First-principles data

Q: What does HSE06 give for an O vacancy near the monoclinic-HfO2(001)/amorphous-SiO2 interface (1.5 Å into monoclinic HfO2 from interface 1, site bonded to 3 Hf) (remark: one site in one model; a lower state of another sort isn't counted; this method missed its lab check)?
A: The transition level above valence band of monoclinic HfO2 (+2/+1) is 3.39 eV, the transition level below conduction band of monoclinic HfO2 (+2/+1) is 2.29 eV, the transition level above valence band of amorphous SiO2 (+2/+1) is 3.94 eV and the transition level below conduction band of amorphous SiO2 (+2/+1) is 3.54 eV.